Relaxed structures from a DFT study of these cases:
- a 2-atom In cluster on bare wurtzite ZnO(10-10)
- a single In adatom on bare wurtzite ZnO(10-10)
- a 3-atom In cluster on bare wurtzite ZnO(10-10)
- a 4-atom In cluster on bare wurtzite ZnO(10-10)

They can include metastable forms and reference structures, such as a clean host or a free molecule. Learned potentials proposed many of the starting structures, and made any amorphous part.

A slab (In2O64Zn64), relaxed in PBEsol with the first 64 atoms held:
130
Lattice="12.9027 0 0 0 10.3924 0 0 0 27.8" pbc="T T F"
O 1.607 1.972 2
O 4.833 1.972 2
O 8.059 1.972 2
O 11.284 1.972 2
O 1.607 7.168 2
O 4.833 7.168 2
O 8.059 7.168 2
O 11.284 7.168 2
Zn 1.607 0.163 2.344
Zn 4.833 0.163 2.344
Zn 8.059 0.163 2.344
Zn 11.284 0.163 2.344
Zn 1.607 5.359 2.344
Zn 4.833 5.359 2.344
Zn 8.059 5.359 2.344
Zn 11.284 5.359 2.344
Zn 3.22 2.578 2.815
Zn 6.446 2.578 2.815
Zn 9.671 2.578 2.815
Zn 12.897 2.578 2.815
Zn 3.22 7.774 2.815
Zn 6.446 7.774 2.815
Zn 9.671 7.774 2.815
Zn 12.897 7.774 2.815
O 3.22 4.541 2.964
O 6.446 4.541 2.964
O 9.671 4.541 2.964
O 12.897 4.541 2.964
O 3.22 9.737 2.964
O 6.446 9.737 2.964
O 9.671 9.737 2.964
O 12.897 9.737 2.964
O 3.22 1.941 4.765
O 6.446 1.941 4.765
O 9.671 1.941 4.765
O 12.897 1.941 4.765
O 3.22 7.137 4.765
O 6.446 7.137 4.765
O 9.671 7.137 4.765
O 12.897 7.137 4.765
Zn 3.22 5.179 4.878
Zn 6.446 5.179 4.878
Zn 9.671 5.179 4.878
Zn 12.897 5.179 4.878
Zn 3.22 10.376 4.878
Zn 6.446 10.376 4.878
Zn 9.671 10.376 4.878
Zn 12.897 10.376 4.878
Zn 1.607 2.556 5.675
Zn 4.833 2.556 5.675
Zn 8.059 2.556 5.675
Zn 11.284 2.556 5.675
Zn 1.607 7.752 5.675
Zn 4.833 7.752 5.675
Zn 8.059 7.752 5.675
Zn 11.284 7.752 5.675
O 1.607 4.53 5.758
O 4.833 4.53 5.758
O 8.059 4.53 5.758
O 11.284 4.53 5.758
O 1.607 9.726 5.758
O 4.833 9.726 5.758
O 8.059 9.726 5.758
O 11.284 9.726 5.758
O 1.624 1.925 7.552
O 4.824 1.942 7.573
O 8.056 1.941 7.57
O 11.286 1.94 7.563
Zn 1.62 5.173 7.623
Zn 11.267 5.17 7.62
O 1.587 7.14 7.575
O 4.832 7.122 7.569
O 8.076 7.133 7.572
O 11.28 7.133 7.562
Zn 1.616 10.339 7.642
Zn 4.832 10.355 7.643
Zn 8.051 10.351 7.641
Zn 11.281 10.354 7.638
Zn 4.835 5.147 7.654
Zn 8.063 5.161 7.65
Zn 0.019 2.547 8.444
Zn 9.675 2.573 8.449
Zn 6.454 7.773 8.449
Zn 3.204 2.582 8.475
Zn 6.439 2.584 8.451
O 12.89 4.521 8.517
Zn 3.214 7.767 8.452
Zn 9.693 7.795 8.489
Zn 12.864 7.79 8.491
O 3.207 4.547 8.588
O 6.452 4.546 8.588
O 9.687 4.54 8.595
O 3.227 9.728 8.565
O 6.442 9.736 8.565
O 12.897 9.746 8.55
O 9.666 9.757 8.556
O 0.019 1.95 10.347
Zn 0.039 5.181 10.341
O 6.444 1.947 10.377
O 3.22 1.953 10.38
O 9.68 1.959 10.383
O 3.2 7.119 10.383
O 6.45 7.136 10.377
O 12.862 7.134 10.397
O 9.694 7.16 10.384
Zn 3.208 5.152 10.52
Zn 6.455 5.177 10.546
Zn 9.661 5.215 10.492
Zn 3.235 10.368 10.505
Zn 6.442 10.368 10.515
Zn 9.677 10.356 10.501
Zn 12.874 10.351 10.491
Zn 1.581 7.993 10.936
Zn 11.31 2.717 10.976
Zn 4.834 2.777 10.982
Zn 8.054 2.776 10.97
Zn 4.822 7.96 10.955
Zn 8.07 7.982 10.962
Zn 1.631 2.513 11.293
O 1.606 9.796 11.329
O 4.834 9.761 11.348
O 8.058 9.788 11.344
O 11.279 9.777 11.332
O 1.557 4.545 11.379
O 4.824 4.583 11.373
O 8.089 4.578 11.378
O 11.333 4.568 11.414
Zn 11.249 7.911 11.396
In 11.774 5.976 13.149
In 0.84 3.84 13.43

A slab (In2O64Zn64), relaxed in rev-vdW-DF2 with the first 64 atoms held:
130
Lattice="12.9027 0 0 0 10.3924 0 0 0 27.8" pbc="T T F"
O 1.607 1.972 2
O 4.833 1.972 2
O 8.059 1.972 2
O 11.284 1.972 2
O 1.607 7.168 2
O 4.833 7.168 2
O 8.059 7.168 2
O 11.284 7.168 2
Zn 1.607 0.163 2.344
Zn 4.833 0.163 2.344
Zn 8.059 0.163 2.344
Zn 11.284 0.163 2.344
Zn 1.607 5.359 2.344
Zn 4.833 5.359 2.344
Zn 8.059 5.359 2.344
Zn 11.284 5.359 2.344
Zn 3.22 2.578 2.815
Zn 6.446 2.578 2.815
Zn 9.671 2.578 2.815
Zn 12.897 2.578 2.815
Zn 3.22 7.774 2.815
Zn 6.446 7.774 2.815
Zn 9.671 7.774 2.815
Zn 12.897 7.774 2.815
O 3.22 4.541 2.964
O 6.446 4.541 2.964
O 9.671 4.541 2.964
O 12.897 4.541 2.964
O 3.22 9.737 2.964
O 6.446 9.737 2.964
O 9.671 9.737 2.964
O 12.897 9.737 2.964
O 3.22 1.941 4.765
O 6.446 1.941 4.765
O 9.671 1.941 4.765
O 12.897 1.941 4.765
O 3.22 7.137 4.765
O 6.446 7.137 4.765
O 9.671 7.137 4.765
O 12.897 7.137 4.765
Zn 3.22 5.179 4.878
Zn 6.446 5.179 4.878
Zn 9.671 5.179 4.878
Zn 12.897 5.179 4.878
Zn 3.22 10.376 4.878
Zn 6.446 10.376 4.878
Zn 9.671 10.376 4.878
Zn 12.897 10.376 4.878
Zn 1.607 2.556 5.675
Zn 4.833 2.556 5.675
Zn 8.059 2.556 5.675
Zn 11.284 2.556 5.675
Zn 1.607 7.752 5.675
Zn 4.833 7.752 5.675
Zn 8.059 7.752 5.675
Zn 11.284 7.752 5.675
O 1.607 4.53 5.758
O 4.833 4.53 5.758
O 8.059 4.53 5.758
O 11.284 4.53 5.758
O 1.607 9.726 5.758
O 4.833 9.726 5.758
O 8.059 9.726 5.758
O 11.284 9.726 5.758
O 1.623 1.925 7.572
O 4.825 1.944 7.594
O 8.055 1.942 7.59
O 11.287 1.941 7.583
Zn 1.62 5.162 7.649
Zn 11.268 5.158 7.646
O 1.587 7.14 7.596
O 4.833 7.123 7.59
O 8.075 7.134 7.595
O 11.279 7.133 7.583
Zn 4.835 5.137 7.681
Zn 8.06 5.152 7.676
Zn 1.616 10.329 7.665
Zn 4.833 10.347 7.667
Zn 8.05 10.342 7.666
Zn 11.281 10.344 7.661
Zn 0.019 2.532 8.503
Zn 3.203 2.568 8.531
Zn 6.44 2.571 8.512
Zn 9.675 2.559 8.504
Zn 3.214 7.751 8.51
Zn 6.453 7.76 8.508
Zn 9.693 7.777 8.549
O 3.206 4.547 8.648
O 6.452 4.546 8.65
O 9.686 4.54 8.65
O 12.891 4.519 8.578
Zn 12.864 7.771 8.55
O 3.227 9.726 8.621
O 6.442 9.736 8.625
O 12.897 9.742 8.604
O 9.666 9.754 8.613
O 0.028 1.95 10.421
Zn 0.037 5.159 10.425
O 3.217 1.949 10.451
O 6.445 1.945 10.453
O 9.679 1.956 10.451
O 3.2 7.112 10.455
O 6.45 7.132 10.451
O 12.853 7.126 10.473
O 9.703 7.154 10.463
Zn 3.202 5.133 10.603
Zn 6.454 5.162 10.629
Zn 9.665 5.197 10.565
Zn 9.677 10.342 10.575
Zn 12.875 10.339 10.559
Zn 3.235 10.354 10.576
Zn 6.442 10.354 10.594
Zn 4.83 2.747 11.13
Zn 8.057 2.75 11.121
Zn 11.313 2.683 11.114
Zn 4.821 7.934 11.104
Zn 1.576 7.966 11.076
Zn 8.074 7.955 11.107
Zn 1.634 2.482 11.418
O 1.605 9.788 11.441
O 11.281 9.783 11.444
O 1.548 4.538 11.501
O 4.82 4.574 11.493
O 8.094 4.574 11.495
O 11.335 4.552 11.535
Zn 11.251 7.903 11.518
O 4.832 9.756 11.463
O 8.059 9.78 11.46
In 11.749 5.956 13.315
In 0.893 3.821 13.602

A slab (In2O64Zn64, net moment 0.5 μB), relaxed in PBEsol with the first 64 atoms held:
130
Lattice="12.9027 0 0 0 10.3924 0 0 0 27.8" pbc="T T F"
O 1.607 1.972 2
O 4.833 1.972 2
O 8.059 1.972 2
O 11.284 1.972 2
O 1.607 7.168 2
O 4.833 7.168 2
O 8.059 7.168 2
O 11.284 7.168 2
Zn 1.607 0.163 2.344
Zn 4.833 0.163 2.344
Zn 8.059 0.163 2.344
Zn 11.284 0.163 2.344
Zn 1.607 5.359 2.344
Zn 4.833 5.359 2.344
Zn 8.059 5.359 2.344
Zn 11.284 5.359 2.344
Zn 3.22 2.578 2.815
Zn 6.446 2.578 2.815
Zn 9.671 2.578 2.815
Zn 12.897 2.578 2.815
Zn 3.22 7.774 2.815
Zn 6.446 7.774 2.815
Zn 9.671 7.774 2.815
Zn 12.897 7.774 2.815
O 3.22 4.541 2.964
O 6.446 4.541 2.964
O 9.671 4.541 2.964
O 12.897 4.541 2.964
O 3.22 9.737 2.964
O 6.446 9.737 2.964
O 9.671 9.737 2.964
O 12.897 9.737 2.964
O 3.22 1.941 4.765
O 6.446 1.941 4.765
O 9.671 1.941 4.765
O 12.897 1.941 4.765
O 3.22 7.137 4.765
O 6.446 7.137 4.765
O 9.671 7.137 4.765
O 12.897 7.137 4.765
Zn 3.22 5.179 4.878
Zn 6.446 5.179 4.878
Zn 9.671 5.179 4.878
Zn 12.897 5.179 4.878
Zn 3.22 10.376 4.878
Zn 6.446 10.376 4.878
Zn 9.671 10.376 4.878
Zn 12.897 10.376 4.878
Zn 1.607 2.556 5.675
Zn 4.833 2.556 5.675
Zn 8.059 2.556 5.675
Zn 11.284 2.556 5.675
Zn 1.607 7.752 5.675
Zn 4.833 7.752 5.675
Zn 8.059 7.752 5.675
Zn 11.284 7.752 5.675
O 1.607 4.53 5.758
O 4.833 4.53 5.758
O 8.059 4.53 5.758
O 11.284 4.53 5.758
O 1.607 9.726 5.758
O 4.833 9.726 5.758
O 8.059 9.726 5.758
O 11.284 9.726 5.758
O 4.826 1.928 7.58
O 8.066 1.928 7.58
O 1.608 1.951 7.581
O 11.283 1.951 7.581
Zn 1.627 5.154 7.635
Zn 4.838 5.153 7.641
Zn 8.053 5.153 7.641
Zn 11.264 5.154 7.635
O 1.631 7.131 7.568
O 4.835 7.136 7.575
O 8.057 7.136 7.575
O 11.261 7.131 7.568
Zn 1.65 10.377 7.601
Zn 11.242 10.376 7.601
Zn 4.833 10.345 7.654
Zn 8.058 10.345 7.654
Zn 12.897 2.643 8.426
Zn 12.897 7.735 8.401
O 12.897 9.709 8.449
Zn 3.224 2.592 8.472
Zn 6.446 2.579 8.455
Zn 9.667 2.592 8.472
Zn 3.232 7.789 8.454
Zn 6.446 7.782 8.457
Zn 9.659 7.789 8.454
O 6.446 4.542 8.58
O 3.226 4.552 8.589
O 9.665 4.552 8.589
O 12.897 4.59 8.569
O 6.446 9.745 8.608
O 3.2 9.755 8.631
O 9.691 9.755 8.63
Zn 12.898 0.057 10.197
O 6.446 1.95 10.394
O 3.19 1.957 10.419
O 9.7 1.957 10.418
O 12.897 1.983 10.369
O 6.446 7.149 10.391
O 3.227 7.182 10.4
O 9.665 7.182 10.4
O 12.897 7.196 10.359
Zn 3.213 0.01 10.55
Zn 9.679 0.01 10.55
Zn 3.23 5.201 10.524
Zn 6.446 5.178 10.523
Zn 9.662 5.201 10.524
Zn 12.897 5.215 10.505
Zn 6.446 10.384 10.557
Zn 1.597 2.839 11.018
Zn 4.83 2.791 10.981
Zn 8.061 2.792 10.981
Zn 11.294 2.838 11.017
Zn 1.616 7.966 10.97
Zn 4.854 7.997 10.995
Zn 8.037 7.997 10.995
Zn 11.275 7.966 10.971
O 1.601 4.646 11.371
O 4.83 4.595 11.369
O 8.061 4.595 11.369
O 11.29 4.646 11.371
O 1.474 9.812 11.416
O 4.807 9.799 11.408
O 8.084 9.799 11.408
O 11.418 9.813 11.416
In 12.898 10.196 13.045
In 12.843 10.263 15.998

A slab (In2O64Zn64, net moment 0.3 μB), relaxed in rev-vdW-DF2 with the first 64 atoms held:
130
Lattice="12.9027 0 0 0 10.3924 0 0 0 27.8" pbc="T T F"
O 1.607 1.972 2
O 4.833 1.972 2
O 8.059 1.972 2
O 11.284 1.972 2
O 1.607 7.168 2
O 4.833 7.168 2
O 8.059 7.168 2
O 11.284 7.168 2
Zn 1.607 0.163 2.344
Zn 4.833 0.163 2.344
Zn 8.059 0.163 2.344
Zn 11.284 0.163 2.344
Zn 1.607 5.359 2.344
Zn 4.833 5.359 2.344
Zn 8.059 5.359 2.344
Zn 11.284 5.359 2.344
Zn 3.22 2.578 2.815
Zn 6.446 2.578 2.815
Zn 9.671 2.578 2.815
Zn 12.897 2.578 2.815
Zn 3.22 7.774 2.815
Zn 6.446 7.774 2.815
Zn 9.671 7.774 2.815
Zn 12.897 7.774 2.815
O 3.22 4.541 2.964
O 6.446 4.541 2.964
O 9.671 4.541 2.964
O 12.897 4.541 2.964
O 3.22 9.737 2.964
O 6.446 9.737 2.964
O 9.671 9.737 2.964
O 12.897 9.737 2.964
O 3.22 1.941 4.765
O 6.446 1.941 4.765
O 9.671 1.941 4.765
O 12.897 1.941 4.765
O 3.22 7.137 4.765
O 6.446 7.137 4.765
O 9.671 7.137 4.765
O 12.897 7.137 4.765
Zn 3.22 5.179 4.878
Zn 6.446 5.179 4.878
Zn 9.671 5.179 4.878
Zn 12.897 5.179 4.878
Zn 3.22 10.376 4.878
Zn 6.446 10.376 4.878
Zn 9.671 10.376 4.878
Zn 12.897 10.376 4.878
Zn 1.607 2.556 5.675
Zn 4.833 2.556 5.675
Zn 8.059 2.556 5.675
Zn 11.284 2.556 5.675
Zn 1.607 7.752 5.675
Zn 4.833 7.752 5.675
Zn 8.059 7.752 5.675
Zn 11.284 7.752 5.675
O 1.607 4.53 5.758
O 4.833 4.53 5.758
O 8.059 4.53 5.758
O 11.284 4.53 5.758
O 1.607 9.726 5.758
O 4.833 9.726 5.758
O 8.059 9.726 5.758
O 11.284 9.726 5.758
O 4.826 1.929 7.601
O 8.065 1.929 7.601
O 1.609 1.95 7.601
O 11.282 1.95 7.601
O 1.631 7.131 7.586
O 4.835 7.137 7.596
O 8.056 7.137 7.596
O 11.26 7.131 7.586
Zn 1.651 10.364 7.627
Zn 11.241 10.364 7.627
Zn 1.627 5.143 7.66
Zn 4.838 5.144 7.667
Zn 8.053 5.144 7.667
Zn 11.264 5.142 7.66
Zn 4.835 10.336 7.681
Zn 8.057 10.336 7.681
Zn 3.224 2.575 8.534
Zn 6.446 2.564 8.517
Zn 9.668 2.575 8.534
Zn 12.897 2.623 8.49
Zn 12.897 7.717 8.46
Zn 3.232 7.774 8.514
Zn 6.446 7.766 8.52
Zn 9.66 7.774 8.514
O 12.897 9.704 8.503
O 3.227 4.549 8.646
O 6.446 4.541 8.638
O 9.665 4.549 8.646
O 12.897 4.584 8.625
O 6.446 9.743 8.666
O 3.201 9.753 8.687
O 9.69 9.753 8.687
Zn 12.897 0.021 10.277
O 12.897 1.966 10.445
O 12.897 7.184 10.426
O 3.19 1.949 10.493
O 6.446 1.942 10.47
O 9.701 1.949 10.493
O 6.446 7.142 10.467
O 3.228 7.172 10.471
O 9.664 7.172 10.471
Zn 3.229 5.18 10.599
Zn 6.446 5.16 10.6
Zn 9.662 5.18 10.6
Zn 12.897 5.192 10.578
Zn 3.214 10.383 10.628
Zn 6.446 10.365 10.636
Zn 9.677 10.382 10.628
Zn 4.83 2.759 11.137
Zn 8.061 2.759 11.137
Zn 1.614 7.924 11.123
Zn 11.277 7.925 11.123
Zn 1.594 2.803 11.175
Zn 11.297 2.802 11.175
Zn 4.853 7.96 11.154
Zn 8.038 7.96 11.154
O 1.601 4.633 11.485
O 4.831 4.584 11.486
O 8.061 4.584 11.487
O 11.29 4.633 11.486
O 1.471 9.794 11.529
O 4.807 9.786 11.525
O 8.084 9.786 11.525
O 11.42 9.795 11.529
In 12.899 10.242 13.179
In 12.839 10.358 16.204

A slab (In3O64Zn64, net moment 1 μB), relaxed in r2SCAN+rVV10 with the first 64 atoms held:
131
Lattice="12.9027 0 0 0 10.3924 0 0 0 27.8" pbc="T T F"
O 1.607 1.972 2
O 4.833 1.972 2
O 8.059 1.972 2
O 11.284 1.972 2
O 1.607 7.168 2
O 4.833 7.168 2
O 8.059 7.168 2
O 11.284 7.168 2
Zn 1.607 0.163 2.344
Zn 4.833 0.163 2.344
Zn 8.059 0.163 2.344
Zn 11.284 0.163 2.344
Zn 1.607 5.359 2.344
Zn 4.833 5.359 2.344
Zn 8.059 5.359 2.344
Zn 11.284 5.359 2.344
Zn 3.22 2.578 2.815
Zn 6.446 2.578 2.815
Zn 9.671 2.578 2.815
Zn 12.897 2.578 2.815
Zn 3.22 7.774 2.815
Zn 6.446 7.774 2.815
Zn 9.671 7.774 2.815
Zn 12.897 7.774 2.815
O 3.22 4.541 2.964
O 6.446 4.541 2.964
O 9.671 4.541 2.964
O 12.897 4.541 2.964
O 3.22 9.737 2.964
O 6.446 9.737 2.964
O 9.671 9.737 2.964
O 12.897 9.737 2.964
O 3.22 1.941 4.765
O 6.446 1.941 4.765
O 9.671 1.941 4.765
O 12.897 1.941 4.765
O 3.22 7.137 4.765
O 6.446 7.137 4.765
O 9.671 7.137 4.765
O 12.897 7.137 4.765
Zn 3.22 5.179 4.878
Zn 6.446 5.179 4.878
Zn 9.671 5.179 4.878
Zn 12.897 5.179 4.878
Zn 3.22 10.376 4.878
Zn 6.446 10.376 4.878
Zn 9.671 10.376 4.878
Zn 12.897 10.376 4.878
Zn 1.607 2.556 5.675
Zn 4.833 2.556 5.675
Zn 8.059 2.556 5.675
Zn 11.284 2.556 5.675
Zn 1.607 7.752 5.675
Zn 4.833 7.752 5.675
Zn 8.059 7.752 5.675
Zn 11.284 7.752 5.675
O 1.607 4.53 5.758
O 4.833 4.53 5.758
O 8.059 4.53 5.758
O 11.284 4.53 5.758
O 1.607 9.726 5.758
O 4.833 9.726 5.758
O 8.059 9.726 5.758
O 11.284 9.726 5.758
O 11.304 1.932 7.544
O 8.047 7.128 7.548
O 11.29 7.135 7.546
O 1.59 1.941 7.571
O 4.837 1.93 7.572
O 8.064 1.941 7.562
Zn 1.606 5.163 7.644
Zn 8.031 5.16 7.622
Zn 11.303 5.173 7.611
O 1.582 7.141 7.581
O 4.836 7.134 7.574
Zn 1.611 10.356 7.642
Zn 8.035 10.365 7.618
Zn 11.314 10.361 7.613
Zn 4.84 5.155 7.653
Zn 4.84 10.342 7.655
Zn 3.212 2.578 8.445
Zn 9.671 7.775 8.43
Zn 6.455 2.566 8.462
Zn 9.705 2.551 8.454
Zn 12.873 2.592 8.49
O 9.674 4.513 8.465
Zn 3.21 7.77 8.451
Zn 6.461 7.776 8.471
Zn 12.86 7.764 8.508
O 9.676 9.737 8.475
O 3.219 4.541 8.56
O 6.453 4.529 8.584
O 12.887 4.56 8.567
O 3.22 9.735 8.565
O 6.461 9.741 8.587
O 12.896 9.732 8.558
O 9.709 1.936 10.342
Zn 9.672 5.167 10.298
O 9.673 7.128 10.271
Zn 9.652 10.354 10.321
O 3.215 1.935 10.368
O 6.489 1.921 10.392
O 12.854 1.968 10.375
O 3.198 7.14 10.38
O 6.452 7.131 10.369
O 12.81 7.152 10.424
Zn 0 10.39 10.45
Zn 3.214 5.166 10.514
Zn 6.471 5.163 10.532
Zn 12.874 5.173 10.486
Zn 6.505 10.33 10.541
Zn 3.221 10.356 10.517
Zn 1.586 2.748 10.973
Zn 4.848 2.732 10.96
Zn 8.112 2.767 10.969
Zn 1.558 7.939 10.982
Zn 4.83 7.941 10.982
Zn 8.073 7.73 11.224
O 4.843 4.547 11.307
O 11.226 4.527 11.333
O 1.581 4.568 11.319
O 8.142 4.59 11.344
O 1.584 9.76 11.32
O 4.857 9.759 11.318
O 11.256 9.755 11.312
Zn 11.191 7.805 11.36
O 8.155 9.705 11.359
Zn 11.286 2.583 11.458
In 10.852 0.572 13.168
In 10.469 5.405 13.256
In 9.007 8.746 13.481

A slab (In3O64Zn64, net moment 1 μB), relaxed in r2SCAN+rVV10 with the first 64 atoms held:
131
Lattice="12.9027 0 0 0 10.3924 0 0 0 27.8" pbc="T T F"
O 1.607 1.972 2
O 4.833 1.972 2
O 8.059 1.972 2
O 11.284 1.972 2
O 1.607 7.168 2
O 4.833 7.168 2
O 8.059 7.168 2
O 11.284 7.168 2
Zn 1.607 0.163 2.344
Zn 4.833 0.163 2.344
Zn 8.059 0.163 2.344
Zn 11.284 0.163 2.344
Zn 1.607 5.359 2.344
Zn 4.833 5.359 2.344
Zn 8.059 5.359 2.344
Zn 11.284 5.359 2.344
Zn 3.22 2.578 2.815
Zn 6.446 2.578 2.815
Zn 9.671 2.578 2.815
Zn 12.897 2.578 2.815
Zn 3.22 7.774 2.815
Zn 6.446 7.774 2.815
Zn 9.671 7.774 2.815
Zn 12.897 7.774 2.815
O 3.22 4.541 2.964
O 6.446 4.541 2.964
O 9.671 4.541 2.964
O 12.897 4.541 2.964
O 3.22 9.737 2.964
O 6.446 9.737 2.964
O 9.671 9.737 2.964
O 12.897 9.737 2.964
O 3.22 1.941 4.765
O 6.446 1.941 4.765
O 9.671 1.941 4.765
O 12.897 1.941 4.765
O 3.22 7.137 4.765
O 6.446 7.137 4.765
O 9.671 7.137 4.765
O 12.897 7.137 4.765
Zn 3.22 5.179 4.878
Zn 6.446 5.179 4.878
Zn 9.671 5.179 4.878
Zn 12.897 5.179 4.878
Zn 3.22 10.376 4.878
Zn 6.446 10.376 4.878
Zn 9.671 10.376 4.878
Zn 12.897 10.376 4.878
Zn 1.607 2.556 5.675
Zn 4.833 2.556 5.675
Zn 8.059 2.556 5.675
Zn 11.284 2.556 5.675
Zn 1.607 7.752 5.675
Zn 4.833 7.752 5.675
Zn 8.059 7.752 5.675
Zn 11.284 7.752 5.675
O 1.607 4.53 5.758
O 4.833 4.53 5.758
O 8.059 4.53 5.758
O 11.284 4.53 5.758
O 1.607 9.726 5.758
O 4.833 9.726 5.758
O 8.059 9.726 5.758
O 11.284 9.726 5.758
O 1.607 1.941 7.563
O 4.821 1.934 7.557
O 8.059 1.928 7.556
O 11.296 1.933 7.557
Zn 1.607 5.174 7.64
Zn 4.83 5.18 7.624
Zn 8.059 5.18 7.614
Zn 11.288 5.18 7.624
O 1.607 7.14 7.577
O 4.851 7.138 7.566
O 8.059 7.135 7.566
O 11.266 7.139 7.567
Zn 1.607 10.347 7.635
Zn 4.828 10.341 7.635
Zn 8.059 10.335 7.635
Zn 11.289 10.341 7.636
Zn 6.441 2.534 8.43
Zn 9.676 2.534 8.43
Zn 3.218 2.579 8.438
Zn 12.9 2.579 8.438
O 6.448 4.505 8.535
O 9.67 4.505 8.536
Zn 3.244 7.782 8.472
Zn 6.463 7.794 8.517
Zn 9.654 7.793 8.52
Zn 12.873 7.782 8.473
O 3.216 9.745 8.544
O 12.901 9.745 8.544
O 6.441 9.755 8.534
O 9.675 9.754 8.535
O 3.23 4.544 8.576
O 12.887 4.544 8.576
O 6.433 1.904 10.356
O 9.684 1.905 10.357
O 3.221 1.953 10.364
O 12.897 1.954 10.364
Zn 6.468 5.223 10.357
Zn 9.652 5.222 10.359
O 3.238 7.155 10.374
O 6.444 7.154 10.378
O 9.672 7.154 10.383
O 12.88 7.154 10.374
Zn 0.021 5.209 10.474
Zn 3.196 5.21 10.474
Zn 3.229 10.346 10.484
Zn 6.462 10.267 10.494
Zn 9.654 10.267 10.495
Zn 12.888 10.347 10.485
Zn 8.058 2.645 10.954
Zn 4.84 2.71 10.976
Zn 11.277 2.711 10.975
Zn 1.608 2.753 10.979
Zn 1.607 7.963 10.988
O 8.06 4.494 11.303
O 1.609 4.567 11.349
Zn 4.846 7.902 11.277
Zn 11.273 7.902 11.278
O 8.058 9.684 11.308
O 1.607 9.783 11.309
O 4.826 9.767 11.311
O 11.29 9.768 11.312
O 4.87 4.558 11.366
O 11.25 4.558 11.366
Zn 8.056 7.797 11.488
In 5.142 5.861 13.208
In 10.981 5.856 13.212
In 8.062 5.62 13.306

A slab (In3O64Zn64, net moment 1 μB), relaxed in r2SCAN+rVV10 with the first 64 atoms held:
131
Lattice="12.9027 0 0 0 10.3924 0 0 0 27.8" pbc="T T F"
O 1.607 1.972 2
O 4.833 1.972 2
O 8.059 1.972 2
O 11.284 1.972 2
O 1.607 7.168 2
O 4.833 7.168 2
O 8.059 7.168 2
O 11.284 7.168 2
Zn 1.607 0.163 2.344
Zn 4.833 0.163 2.344
Zn 8.059 0.163 2.344
Zn 11.284 0.163 2.344
Zn 1.607 5.359 2.344
Zn 4.833 5.359 2.344
Zn 8.059 5.359 2.344
Zn 11.284 5.359 2.344
Zn 3.22 2.578 2.815
Zn 6.446 2.578 2.815
Zn 9.671 2.578 2.815
Zn 12.897 2.578 2.815
Zn 3.22 7.774 2.815
Zn 6.446 7.774 2.815
Zn 9.671 7.774 2.815
Zn 12.897 7.774 2.815
O 3.22 4.541 2.964
O 6.446 4.541 2.964
O 9.671 4.541 2.964
O 12.897 4.541 2.964
O 3.22 9.737 2.964
O 6.446 9.737 2.964
O 9.671 9.737 2.964
O 12.897 9.737 2.964
O 3.22 1.941 4.765
O 6.446 1.941 4.765
O 9.671 1.941 4.765
O 12.897 1.941 4.765
O 3.22 7.137 4.765
O 6.446 7.137 4.765
O 9.671 7.137 4.765
O 12.897 7.137 4.765
Zn 3.22 5.179 4.878
Zn 6.446 5.179 4.878
Zn 9.671 5.179 4.878
Zn 12.897 5.179 4.878
Zn 3.22 10.376 4.878
Zn 6.446 10.376 4.878
Zn 9.671 10.376 4.878
Zn 12.897 10.376 4.878
Zn 1.607 2.556 5.675
Zn 4.833 2.556 5.675
Zn 8.059 2.556 5.675
Zn 11.284 2.556 5.675
Zn 1.607 7.752 5.675
Zn 4.833 7.752 5.675
Zn 8.059 7.752 5.675
Zn 11.284 7.752 5.675
O 1.607 4.53 5.758
O 4.833 4.53 5.758
O 8.059 4.53 5.758
O 11.284 4.53 5.758
O 1.607 9.726 5.758
O 4.833 9.726 5.758
O 8.059 9.726 5.758
O 11.284 9.726 5.758
O 1.605 1.941 7.566
O 4.83 1.939 7.565
O 8.059 1.938 7.557
O 11.297 1.928 7.551
Zn 1.617 5.155 7.643
Zn 4.838 5.162 7.645
Zn 8.043 5.166 7.619
Zn 11.287 5.177 7.619
O 1.606 7.128 7.569
O 4.853 7.132 7.567
O 8.056 7.126 7.551
O 11.261 7.142 7.571
Zn 11.291 10.343 7.638
Zn 1.61 10.354 7.639
Zn 4.825 10.35 7.638
Zn 8.054 10.353 7.635
Zn 9.686 2.545 8.438
Zn 3.218 2.585 8.447
Zn 3.234 7.768 8.448
Zn 12.886 7.771 8.445
Zn 6.449 2.559 8.451
Zn 12.888 2.582 8.453
O 9.667 4.515 8.514
Zn 6.476 7.793 8.488
Zn 9.631 7.793 8.488
O 0.001 9.729 8.549
O 9.673 9.748 8.532
O 6.439 9.754 8.539
O 3.226 4.546 8.577
O 6.457 4.525 8.57
O 12.887 4.547 8.556
O 3.216 9.73 8.553
O 9.678 1.931 10.336
Zn 9.681 5.2 10.339
O 3.222 1.946 10.365
O 6.459 1.933 10.375
O 0 1.954 10.355
O 3.225 7.133 10.371
O 9.641 7.138 10.369
O 12.875 7.13 10.374
O 6.473 7.155 10.361
Zn 0.012 5.169 10.464
Zn 3.232 5.171 10.534
Zn 6.428 5.216 10.456
Zn 6.461 10.325 10.493
Zn 9.636 10.322 10.481
Zn 0.006 10.367 10.484
Zn 3.222 10.364 10.497
Zn 4.841 2.746 10.98
Zn 8.077 2.692 11.009
Zn 1.612 2.754 10.994
Zn 1.601 7.951 10.966
Zn 4.858 7.952 10.982
Zn 11.245 7.975 10.967
Zn 11.287 2.541 11.191
O 11.255 4.535 11.304
O 1.595 4.569 11.347
O 4.865 4.558 11.343
O 8.053 9.711 11.297
O 1.608 9.76 11.316
O 4.83 9.768 11.318
O 11.285 9.789 11.298
O 8.091 4.552 11.353
Zn 8.028 7.842 11.492
In 8.37 5.831 13.19
In 10.892 4.076 13.436
In 9.23 4.479 15.822
